PBEsol run on hexagonal Ti6PtTe2 in P-62m finished: phonon-limited resistivity at 300 K = 68 μΩ cm